hybrid DFT (HSE06) predicts that an H2O impurity (one molecule, intact or as two OH) in amorphous 1:1:2 In-Ga-Zn oxide (at a site beside a void where it rests at charge 0 as two hydroxyls, with O bonded to Ga at 1.88 Å, In at 2.18 Å, and O bonded to Zn at 1.99 Å, Ga at 2.06 Å, Zn at 2.09 Å) (remark: a learned potential made the glass; not checked against measurements, and a related check on crystals missed; one site in one model) has an energy change on splitting the molecule into two hydroxyl groups of -0.40 eV.

rev-vdW-DF2 predicts that the reaction cyclo[CH(SiCl)CHCHCHCH]* → cyclo[CH(Si)CHCHCHCH]* + Cl* on Si-terminated NiSi2(111) (remark: this method missed its lab check) has an activation energy (E_a) relative to the adsorbed reactant state of 0.53 eV.

DFT (LDA) predicts that a bilayer of α-In2Se3 (fourfold side down) on α-In2Se3 (fourfold side up) sliding from AcBbA BcCaB to AcBbA CaAbC stacking (at -4% biaxial strain, sites lettered from the bottom, anions in capitals) (remark: not checked against measurements; a layer's own planes slip at some shifts, so it may keep its form only by symmetry) has a cell parameter a (kept at the isolated-layer value, including the applied strain) of 3.822 angstrom, a Δ(V_vac,top − V_vac,bottom) of 39.2 mV, a reversible 2D polarisation P_⊥ (half the absolute change in perpendicular dipole moment per unit area) of 0.174 pC/m and a maximum interlayer shear stress of 296 MPa.

rev-vdW-DF2 gives the band of the N-H stretch of NH bonded to Hf and Si (one mode per cell) at the reacting site after the step N-H* + Hf(NEtMe)4 → N-Hf(NEtMe)3* + HNEtMe on (101) surface of α-cristobalite SiO2 with 4.9 NH2 groups per nm² (cell area 1.6 nm²) (remark: such values missed their lab check in r2SCAN+rVV10; one of several forms of this termination; the product may have lower forms) a harmonic vibrational frequency of 3366 cm⁻¹.

scalar-relativistic r2SCAN predicts that an isolated neutral Kr–Sb atom pair (state: lowest found, energy reference: free atoms) (remark: not checked against measurements) has an E_int at R = 0.7 Å of 930.1 eV, an E_int at R = 0.8 Å of 567.6 eV, an E_int at R = 0.9 Å of 353.0 eV, an E_int at R = 1 Å of 228.0 eV, an E_int at R = 1.1 Å of 152.6 eV and an E_int at R = 1.2 Å of 104.7 eV.

DD-r2SCAN predicts that Si_i in silicon (most stable geometry for each charge state) has a principal value of the isotropic elastic dipole tensor, P, for q = +2 and E_F = E_VBM (positive = expansive) of 7.4 eV.

rev-vdW-DF2 predicts that the reaction HiPr-amd* → iPr-amd* + H* on Si-terminated CoSi2(111) (HiPr-amd: N,N'-diisopropylacetamidine, iPr-amd: N,N'-diisopropylacetamidinate) (remark: the barrier may be too low, as DFT didn't follow the whole path) has a d_TS(N-H), breaking bond of 1.59 angstrom, a magnitude of the imaginary vibrational wavenumber at the saddle point, slab kept rigid of 780 cm⁻¹, a Bader charge on the adsorbate in the transition state (net) of -0.62 e and a ZPE correction to the forward barrier of -0.24 eV.

RPBE gives S at the Σ13 (510)[001] symmetric tilt grain boundary in bcc Mo (one solute atom per 0.76 nm²) (remark: the same calculation in r2SCAN missed its lab check) a minimum segregation energy over all sites, relative to a substitutional site in bulk Mo (negative if bound) of -2.63 eV.